TASK on r2SCAN geometries predicts that zinc-doped 3C-SiC (F-43m) with [Zn_C] = 7.6×10²⁰ cm⁻³ (1.56% of that sublattice) (periodic neutral impurities, r2SCAN lattice of the undoped host, spin-orbit coupling neglected) (remark: not checked against measurements) has a mean energy of the minority-spin Zn p level in the conduction band (above the valence band edge) of 2.18 eV, a bottom of the minority-spin Zn p level in the conduction band (above the valence band edge) of 2.08 eV, a top of the minority-spin Zn p level in the conduction band (above the valence band edge) of 2.34 eV, a filling of the minority-spin Zn p level in the conduction band of 1.0 % and a share on Zn of the minority-spin Zn p level in the conduction band of 29 %.